We ran HISS on an O vacancy with added N near the interface of amorphous HfO2 on amorphous SiO2 (0.3 Å into the amorphous HfO2 from interface 1) (remark: one site in one model; a metastable level in HSE06; the same calculation in HSE06 missed its lab check) and found that its transition level above valence band of amorphous HfO2 (+1/0) is 2.06 eV and its transition level above valence band of amorphous HfO2 (0/-1) is 2.22 eV.